When BeAlB [No. 216] is calculated with r²SCAN, the net moment is 0.00 μB/atom.
We ran r²SCAN on Cu4MnTe4 [No. 121] and found that its net moment is 0.41 μB/atom.
When NbWS4 [No. 59] is calculated with r2SCAN+D4, the net moment is 0.00 μB/atom.
We ran r²SCAN on LaPd4Au2 [No. 139] and found that its net moment is 0.00 μB/atom.
We ran r2SCAN+rVV10 on Tl3GeTe3 [No. 2] and found that its net moment is 0.00 μB/atom.
We ran r²SCAN on La8Ir24Al15Si [No. 35] and found that its net moment is 0.00 μB/atom.
We ran r2SCAN+rVV10 on half-Heusler NbCoSn and found that its net moment is 0.00 μB/atom.
We ran r²SCAN on Zr2CoNi6 [C2/m] (remark: the magnetic order is undecided) and found that its net moment is 0.25 μB/atom.